Simulation summary

rev-vdW-DF2 predicts that SiH3N(CH3)2 adsorbed on the N(CH3)2-precovered Si-terminated NbSi2(10-12) surface (3.9 N(CH3)2/nm²) (A = 1.53 nm²) (remark: this method missed its lab check on clean surfaces; an adsorbed state may be short-lived; it may split as it lands; it binds differently on the clean surface) has a shift in adsorption energy vs. the clean surface (positive if weaker) of 1.33 eV. rev-vdW-DF2 predicts that chd adsorbed on Rh(111) precovered with 1.9 acac per nm² (1.57 nm² cell, acac: acetylacetonate, chd: 1,3-cyclohexadiene) (remark: this method missed its lab check on clean surfaces; the clean surface's cell may differ in width) has a shift in adsorption energy vs. the clean surface (positive if weaker) of 0.27 eV. RPBE//rev-vdW-DF2 gives N2O on Cl/Ru(0001) at an Cl precoverage of 5.9 atoms/nm² (A = 1.02 nm²) (remark: the same calculation in rev-vdW-DF2 missed its lab check on clean surfaces; an adsorbed state may be short-lived) a shift in adsorption energy vs. the clean surface (positive if weaker) of 0.04 eV. r²SCAN+rVV10//rev-vdW-DF2 gives SiH2CH3 adsorbed on the Ni/Si-terminated (111) surface of NiSi precovered with 0.6 iPr-dad per nm² (1.54 nm² cell, iPr-dad: 1,4-diisopropyl-1,4-diazabutadiene) (remark: the same calculation in rev-vdW-DF2 missed its lab check on clean surfaces; the clean surface's cell may differ in width) a shift in adsorption energy vs. the clean surface (positive if weaker) of -0.02 eV. RPBE//rev-vdW-DF2 gives AlH(CH3)2 adsorbed on Al-terminated γ-TiAl(110) precovered with 3.7 CH3CH(CH3)O per nm² (A = 1.37 nm²) (remark: the same calculation in rev-vdW-DF2 missed its lab check on clean surfaces; an adsorbed state may be short-lived; the search may have missed a lower arrangement of the layer; it binds differently on the clean surface) a shift in adsorption energy vs. the clean surface (positive if weaker) of 0.61 eV. optB88-vdW//rev-vdW-DF2 gives SiHCl3 adsorbed on Si-terminated C54-TiSi2(111) precovered with 3.9 (Cp) per nm² (A = 1.82 nm²) (remark: the same calculation in rev-vdW-DF2 missed its lab check on clean surfaces; a pose with a barely broken bond is lower; an adsorbed state may be short-lived; the layer has a lower arrangement that the search missed; the clean surface's cell may differ in width) a shift in adsorption energy vs. the clean surface (positive if weaker) of -0.06 eV. r²SCAN+rVV10//rev-vdW-DF2 gives Pt(CH3)2(CO)2 adsorbed on Si-terminated PtSi(011) (axes b < a < c) precovered with 3.8 CH3 per nm² (A = 1.58 nm²) (remark: the same calculation in rev-vdW-DF2 missed its lab check on clean surfaces; it may split as it lands) a shift in adsorption energy vs. the clean surface (positive if weaker) of 0.10 eV. rev-vdW-DF2 predicts that atomic H adsorbed on Al/Ni-terminated NiAl(110) precovered with 1.2 iPr-amd per nm² (1.64 nm² cell, iPr-amd: N,N'-diisopropylacetamidinate) (remark: this method missed its lab check on clean surfaces; the clean surface's cell may differ in width) has a shift in adsorption energy vs. the clean surface (positive if weaker) of -0.06 eV. r²SCAN+rVV10//rev-vdW-DF2 predicts that Si3H8 adsorbed on the (100) face of CoSi terminated by both cobalt and silicon and already bearing 13.7 silicon adatoms per square nanometer (A = 1.17 nm²) (remark: the same calculation in rev-vdW-DF2 missed its lab check on clean surfaces; an adsorbate has partly split; an adsorbed state may be short-lived; it may split as it lands; the slab's lower magnetic state isn't used; it binds differently on the clean surface) has a shift in adsorption energy vs. the clean surface (positive if weaker) of 3.45 eV. r²SCAN+rVV10//rev-vdW-DF2 gives Mo(N(CH3)2)4 adsorbed on Mo(321) precovered with 6.6 CO per nm² (A = 1.67 nm²) (remark: the same calculation in rev-vdW-DF2 missed its lab check on clean surfaces; the layer rearranges into a higher form than its reference, and a lower one may exist; an adsorbed state may be short-lived) a shift in adsorption energy vs. the clean surface (positive if weaker) of 1.81 eV. rev-vdW-DF2 gives SiHCl2 adsorbed on Si-terminated tetragonal MoSi2(112) precovered with 1.8 C6H6 per nm² (1.65 nm² cell) (remark: this method missed its lab check on clean surfaces; an adsorbed state may be short-lived; the clean surface's cell may differ in width) a shift in adsorption energy vs. the clean surface (positive if weaker) of 0.01 eV. r²SCAN+rVV10//rev-vdW-DF2 gives MoCl4 adsorbed on Si-terminated Mo3Si(110) precovered with 5.9 I per nm² (1.35 nm² cell) (remark: the same calculation in rev-vdW-DF2 missed its lab check on clean surfaces; it may split as it lands; it binds differently on the clean surface) a shift in adsorption energy vs. the clean surface (positive if weaker) of 2.54 eV. optB88-vdW//rev-vdW-DF2 gives Al(CH3)2Cl adsorbed on Al-terminated θ-CuAl2(001) precovered with 2.2 Me-amd per nm² (1.83 nm² cell, Me-amd: N,N'-dimethylacetamidinate) (remark: the same calculation in rev-vdW-DF2 missed its lab check on clean surfaces; the layer rearranges into a lower form than its reference; the clean surface's cell may differ in width) a shift in adsorption energy vs. the clean surface (positive if weaker) of -0.29 eV. optB88-vdW//rev-vdW-DF2 predicts that Al(CH3CH(CH2)CH3)3 adsorbed on Al/Sc-terminated Al3Sc(111) precovered with 3.4 N(CH3)2 per nm² (2.03 nm² cell) (remark: the same calculation in rev-vdW-DF2 missed its lab check on clean surfaces; it binds differently on the clean surface) has a shift in adsorption energy vs. the clean surface (positive if weaker) of 0.95 eV. optB88-vdW//rev-vdW-DF2 predicts that CH2(ad) on an Ir(111) slab preloaded with 3.1 acac ligands per nm² (1.61 nm² cell, acac: acetylacetonate) (remark: the same calculation in rev-vdW-DF2 missed its lab check on clean surfaces; the layer rearranges into a lower form than its reference; an adsorbed state may be short-lived; the layer has a lower arrangement that the search missed; the search may have missed a lower arrangement of the layer; the clean surface's cell may differ in width) has a shift in adsorption energy vs. the clean surface (positive if weaker) of 0.39 eV. r²SCAN+rVV10//rev-vdW-DF2 predicts that Al(CH3)3 adsorbed on Al-terminated RuAl(100) precovered with 2.5 (EtCp) per nm² (A = 1.61 nm²) (remark: the same calculation in rev-vdW-DF2 missed its lab check on clean surfaces; the clean surface's cell may differ in width; it binds differently on the clean surface) has a shift in adsorption energy vs. the clean surface (positive if weaker) of 0.92 eV. r²SCAN+rVV10//rev-vdW-DF2 gives SiH4 adsorbed on Si-terminated CoSi2(111) precovered with 3.4 (EtCp) per nm² (A = 1.49 nm²) (remark: the same calculation in rev-vdW-DF2 missed its lab check on clean surfaces; the layer has a lower arrangement that the search missed; the clean surface's cell may differ in width) a shift in adsorption energy vs. the clean surface (positive if weaker) of -0.04 eV. optB88-vdW//rev-vdW-DF2 gives H2_ad on the RhAl(110) facet terminated by both Al and Rh and already bearing CH3 at a surface density of 8.9 nm⁻² (A = 1.01 nm²) (remark: the same calculation in rev-vdW-DF2 missed its lab check on clean surfaces; it may split as it lands; it binds differently on the clean surface) a shift in adsorption energy vs. the clean surface (positive if weaker) of 0.33 eV. RPBE//rev-vdW-DF2 gives Ta(CH3)3Cl2 adsorbed on Al-terminated Al3Ta(110) precovered with 7.2 CH3 per nm² (1.4 nm² cell) (remark: the same calculation in rev-vdW-DF2 missed its lab check on clean surfaces; the layer has a lower arrangement that the search missed; it binds differently on the clean surface) a shift in adsorption energy vs. the clean surface (positive if weaker) of 0.10 eV.